DFT results

1. ScAsTe (P4/nmm): r2SCAN meta-GGA E_form -1.08 eV/atom
2. Y4CON2 (I4/mmm): r2SCAN meta-GGA E_form -1.96 eV/atom
3. Pd9Bi2Sb (P4/mmm): r2SCAN meta-GGA E_form -0.26 eV/atom
4. Ir2DySi2 (I4/mmm): r2SCAN meta-GGA E_form -1.19 eV/atom
5. Fe5TmP3 (Pnma): r2SCAN meta-GGA E_form -0.63 eV/atom
6. Ni3Mg5 (C2/c): r2SCAN meta-GGA E_form -0.03 eV/atom
7. cobalt(III) phosphate (CoPO4) (Pna2_1): r2SCAN+U E_form -1.89 eV/atom
8. AuIrCa2C (P4/mmm): r2SCAN meta-GGA E_form -0.53 eV/atom
9. MgYLa3 (C2/m): r2SCAN meta-GGA E_form -0.01 eV/atom
10. Rb2BiWO8P (Ibca): r2SCAN meta-GGA E_form -2.26 eV/atom
11. Ti4Cr2Al3C3 (C2/c): r2SCAN meta-GGA E_form -0.57 eV/atom
12. Pu2TlNaCl8 (P2/m): r2SCAN+U E_form -2.14 eV/atom
13. C5H6CdCl3N3O2 (C2/c): r2SCAN+rVV10 E_form -0.41 eV/atom
14. Zn3Co4V (I4/mmm): r2SCAN meta-GGA E_form -0.04 eV/atom
15. ZrCoSi (Cmcm): r2SCAN meta-GGA E_form -0.76 eV/atom
16. Sr2ZnHfS5 (Cmc21): r2SCAN meta-GGA E_form -1.91 eV/atom